Task: estimate the LDA result for a neutral Ag-on-Au antisite (next to 1 Ag and 7 In) in Au3Ag2In4 (space group P3m1) (36-atom cell).
Answer: density of states within about 0.4 eV of the Fermi level 0.359 states/eV per atom

Q: What does rMS-RPBEl give for a neutral missing Ni atom in Ni$_2$Si$_3$ (space group P6$_3$/mmc, #194) (simulation box of 40 atoms)?
A: The density of states within about 0.4 eV of the Fermi level is 0.278 states/eV per atom.

Task: estimate the N12 result for La3IrO7 (space group Cmcm).
Answer: density of states within about 0.4 eV of the Fermi level 0.357 states/eV per atom, spin polarisation near the Fermi level -55.98 % and largest spin moment on one atom 1.065 μB

Q: What does r2SCAN+SOC give for an Ir atom occupying a Ga lattice site in V$_2$GaC MAX phase (1 of 8 replaced)?
A: The density of states within about 0.4 eV of the Fermi level is 0.550 states/eV per atom.

Task: estimate the BEEF-vdW result for Ca2PtGe2 (space group C2/m).
Answer: density of states within about 0.4 eV of the Fermi level 0.428 states/eV per atom

Task: estimate the vdW-DF2 result for a neutral Hf-on-Sc antisite in ScHf$_2$Pt$_2$ (space group P4/mbm, #127) (simulation box of 30 atoms).
Answer: density of states within about 0.4 eV of the Fermi level 0.971 states/eV per atom

Task: estimate the r2SCAN+D3(BJ)+SOC result for a neutral Al vacancy (site 4 of 4) in Sc3HfAl8 (space group Cm) (36-atom cell).
Answer: density of states within about 0.4 eV of the Fermi level 0.549 states/eV per atom

Q: What does PBEsol give for TiCu$_3$Ni$_2$ (space group R3m, #160)?
A: The density of states within about 0.4 eV of the Fermi level is 0.658 states/eV per atom, the shear modulus (Hill average) is 76.54 GPa, the Young's modulus (Hill average) is 201.6 GPa, the highest zone-centre vibration of the computed cell is 433.3 cm⁻¹, the energy of mixing from TiCu5 and TiNi5 in the F-43m structure is 9.644 meV/atom and the Poisson's ratio (Hill average) is 0.317.

Q: What does PBEsol give for a Hf atom occupying a Pt lattice site in Pt$_2$Si (space group I4/mmm, #139) (1 of 16 replaced)?
A: The density of states within about 0.4 eV of the Fermi level is 0.389 states/eV per atom.

Task: estimate the PBEsol result for IrAl$_2$ (space group P31m, #157).
Answer: density of states within about 0.4 eV of the Fermi level 0.256 states/eV per atom

Q: What does HSE06 give for a Co atom occupying a Pt lattice site in PtAgF$_4$ (space group Fmmm, #69) (1 of 4 replaced) (remark: doubtful: it relaxed to a cell whose proportions differ from the given one's by over 8%)?
A: The density of states within about 0.4 eV of the Fermi level is 0.003 states/eV per atom, the net spin moment of the cell is 5 μB and the largest spin moment on one atom is 1.828 μB.

Task: estimate the HSE06 result for a neutral Cu vacancy (site 2 of 2) in CaPd6Cu6 (space group C2/m) (26-atom cell).
Answer: density of states within about 0.4 eV of the Fermi level 0.224 states/eV per atom